Within r2SCAN+U, TlCuF5 (C2/c, monoclinic) is found to have a NN Cu–F separation of 1.91 Å and a NN Tl–F separation of 2.02 Å.